Calculated properties

When Ba3InP3 (Cmce) is calculated with r2SCAN+rVV10 shifted to the HSE06 gap, the refractive index n (λ → ∞) is 2.83, the high-frequency dielectric constant is 8.03, the refractive index n (λ = 589 nm) is 3.37, the double refraction at long wavelengths is 0.093, the Δn(589 nm) is 0.224 and the photon energy hν at the 1 per micron onset of direct absorption is 1.42 eV. We ran r2SCAN+rVV10 shifted to the HSE06 gap on monoclinic MnSbSe₂Cl (C2/m) and found that its refractive index n (λ → ∞) is 2.97, its high-frequency dielectric constant is 8.84, its refractive index n (λ = 589 nm) is 3.50, its double refraction at long wavelengths is 0.508, its Δn(589 nm) is 0.849 and its photon energy hν at the 1 per micron onset of direct absorption is 2.28 eV. We ran r2SCAN shifted to the HSE06 gap on monoclinic Sr₃CdTa₂O₉ (strontium cadmium tantalum oxide) (C2) and found that its refractive index n (λ → ∞) is 2.00, its high-frequency dielectric constant is 3.98, its refractive index n (λ = 589 nm) is 2.03, its double refraction at long wavelengths is 0.020, its Δn(589 nm) is 0.020 and its V-number is 36. We ran r2SCAN shifted to the HSE06 gap on monoclinic La₅Ta₂O₁₂ (lanthanum tantalum oxide) (C2/m) and found that its refractive index n (λ → ∞) is 2.16, its high-frequency dielectric constant is 4.66, its refractive index n (λ = 589 nm) is 1.97, its double refraction at long wavelengths is 0.331, its Δn(589 nm) is 0.356 and its photon energy hν at the 1 per micron onset of direct absorption is 1.69 eV.